1. LiFeAs2O7 in No. 5, Bi(As), 1 of 6 replaced: AM05 (remark: doubtful: it includes the strain energy of another functional's geometry) substitution energy 2.0 eV
2. PtAg8 in No. 139, Li(Ag) (next to 10 Ag and 2 Pt), 1 of 24 replaced: DFT-PBEsol substitution energy -0.7 eV
3. BaCaZnS3 in No. 63, Cd(Zn), 1 of 6 replaced: r²SCAN+SOC substitution energy 0.5 eV
4. CsRbMg2Bi2 in No. 99, In(Mg), 1 of 8 replaced: DFT-r2SCAN substitution energy 1.0 eV